HISS run on Zr2N2Se (space group #194), under 12 GPa pressure finished: calculated band gap = 1.56 eV
HSE06 run on NbZn2 (space group #71), fixed NbPd2 cell finished: calculated band gap = 0.00 eV